Simulation summary

Calculations on tin at the germanium position next to a silicon vacancy in zinc-blende Si0.5Ge0.5 (an ordered alloy, charge +1, spin 1/2, about Cs symmetry, nucleus: Si with 3 Ge at 2.39 to 2.44 Å and 1 Sn at 2.71 Å, 4.37 Å from the atom with the most spin, mean of 2 alike) with HSE06 (remark: sensitive to the k-mesh) yield a Voronoi atomic spin population ρ of 0.010 electrons, a site-projected net spin of s character (PAW sphere) of 0.001 electrons and an integrated p spin density inside the atomic PAW sphere of 0.004 electrons.